DFT-r2SCAN predicts that interstitial Al in diamond-cubic Ge (Fd-3m) (charge +1) has an aluminum–germanium distance for the 4 closest germanium neighbors of 2.59 Å, a spring constant along the Al–Ge axis for each of the 4 nearest Ge atoms of 4.0 eV/Å², an aluminum–germanium separation for the 5th to 10th closest neighbouring germanium atoms of 2.89 Å and a bond-stretching force constant k between Al and its 5th through 10th closest Ge atoms of 1.6 eV/Å².